Calculated properties

r2SCAN+rVV10 run on PtGe (001) (Pnma)/ZnSe (100) (F-43m) finished: shortest distance across = 2.51 Å, interface dipole = 0.189 eV
r2SCAN+rVV10 run on R3c BiAlO3(11-20) on F-43m GaP(110) finished: work of separation = 1.70 J/m², shortest distance across = 1.86 Å, interface dipole = -0.162 eV
r2SCAN+rVV10 run on film of Tl (0001) on W-terminated WC (0001) finished: work of separation = 2.09 J/m², work of adhesion (at most twice the metal's surface energy) = 0.938 J/m², contact angle = 0 degrees, spacing = 2.55 Å
r2SCAN+rVV10 with HSE06 band edges run on HfZrO4 (102) (P21) [ferroelectric hafnia (210)]/SiSe2 (100) (Ibam) heterojunction finished: valence offset (film less substrate) = -1.06 eV, conduction offset (film less substrate) = 2.00 eV
r2SCAN+rVV10 with HSE06 band edges run on PbO (100) (Pbcm)/CaMg2N2 (0001) (P-3m1) heterojunction finished: valence offset (film less substrate) = -1.81 eV, conduction offset (film less substrate) = -2.22 eV
r2SCAN+rVV10 run on P63/mmc RhTe(10-10) on Fd-3m Si(110), fit 2 finished: shortest distance across = 2.35 Å, interface dipole = -0.280 eV
r2SCAN+rVV10 with HSE06 band edges run on NiFe2O4 (010) (Imma) [spinel (110)]/BaSnO3 (110) (Pm-3m) heterojunction, fit 2 finished: valence offset (film less substrate) = 1.41 eV, conduction offset (film less substrate) = 1.33 eV
r2SCAN with HSE06 band edges run on Pt3Ca/a-ZrO2 interface (remark: a learned potential made the glass; doubtful) finished: hole barrier = 3.78 eV
r2SCAN+rVV10 with HSE06 band edges run on Ga2O3 (0001) (R-3c) with a Ni (111) (Fm-3m) overlayer (remark: this method failed a lab check: a barrier's change between two metals on one substrate) finished: electron barrier = 1.62 eV, hole barrier = 3.01 eV; vs measured: Ni on Ga2O3 (β): Schottky barrier for electrons = 1.07 eV (film, 298 K, Ni/Au contact on Si-doped epitaxial layer)
r2SCAN+rVV10 with HSE06 band edges run on BaHBr (001) (P4/nmm) with a CoSi (100) (P213) overlayer (remark: this method failed a lab check: a barrier's change between two metals on one substrate) finished: electron barrier = 1.77 eV, hole barrier = 2.31 eV
r2SCAN+rVV10 with HSE06 band edges run on Ba3W2O9 (11-20) (R-3c)/SnO2 (101) (P42/mnm) heterojunction finished: valence offset (film less substrate) = 0.437 eV, conduction offset (film less substrate) = 2.51 eV
r2SCAN+rVV10 with HSE06 band edges run on ZrO2 (110) (Pca21)/PbSe (110) (Fm-3m) heterojunction finished: valence offset (film less substrate) = -3.01 eV, conduction offset (film less substrate) = 2.18 eV
r2SCAN+rVV10 run on AlSb (110) (F-43m)/Zn2SnO4 (100) (Imma) [spinel (110)] finished: work of separation = 1.72 J/m², shortest distance across = 1.74 Å, interface dipole = -0.232 eV
r²SCAN run on rock salt zirconium mononitride finished: energy of formation = -1.94 eV/atom; vs measured: formation enthalpy = -365.3 kJ/mol (fcc metal lattice, 298 K)
r2SCAN+rVV10 run on AlP (110) (F-43m)/CaWO4 (001) (I41/a) finished: work of separation = 0.991 J/m², shortest distance across = 1.84 Å, interface dipole = 0.553 eV
r²SCAN run on Zr3GaC (space group Pm-3m) finished: energy of formation = -0.62 eV/atom